Computed values

1. reaction MoCp(CO)2(NO)(g) + 2 HCHO(g) → Mo(s) + CO2(g) + 2 C2H2(g) + HCN(g) + 3 CO(g) + 2 H2(g): ωB97M(2) with measured sublimation enthalpies (remark: the same calculation in ωB97M-V missed its lab check) ΔH_r at 298 K 3.61 eV
2. polar orthorhombic (Pca21) ZrO2 with S on 3.12% of the anion sites, stress-free, Zr32O62S2 cell: HSE06 (remark: not checked against measurements) a-axis lattice parameter 5.297 Å, cell parameter b 5.094 Å, c-axis lattice constant 5.099 Å
3. Al₂O₃ (amorphous, initially bare) after HF adsorption to a surface coverage of 9.9 per square nanometer, 1.11 nm² cell: r2SCAN+rVV10 (remark: a rebuilt layer, which a real surface needn't reach; one patch of a glass that a learned potential made; the slab may be too thin) avg. Bader partial charge prior to modification, surface Al binding 1 added F 2.58 e, mean Bader charge of surface Al bonded to 1 added F, after modification 2.60 e, average backbond length to O before the modification for surface Al bound to 1 of the added F (intact backbonds only) 1.810 Å, average length of the unbroken Al–O back bonds after surface modification, for surface Al atoms with 1 added F attached 1.852 Å
4. reaction H2O* → OH* + H* on Si-terminated CoSi2(111) precovered with 5.4 SiCl per nm², 1.12 nm² cell: RPBE//rev-vdW-DF2 (remark: not checked against measurements) reaction energy for separately adsorbed reactants and products -0.41 eV